Simulation summary

Within r2SCAN, orthorhombic Ta6Nb5Pt (#71) is found to have a theoretical band gap of 0.00 eV. Ca2LaAu3 (P4/mmm) was studied in r2SCAN, where its resistivity times mean free path along worst axis equals 16.7 ×10⁻¹⁶ Ω m².